Task: estimate the HISS result for palladium incorporated on the nickel sublattice (Pd(Ni)) in Ca4 Ni1 O6 (R-3c, no. 167) (1 in every 4 substituted).
Answer: calculated widest gap near the Fermi level 3.685 eV and calculated gap between filled and empty levels 3.685 eV

Q: What does PBEsol+DMFT give for orthorhombic CrB?
A: The largest lasting moment of a d shell in the paramagnet is 0.221 μB, the largest instantaneous moment of a d shell is 1.871 μB and the mass enhancement of the quasiparticles is 1.250.